DFT results

PBE predicts that Ba4SrPtTl2 in Fmmm has an atomic volume of 41 A^3/atom. r2SCAN+rVV10 predicts that Be4Eu3Si2As2 in No. 164 has an atomic volume of 19 A^3/atom.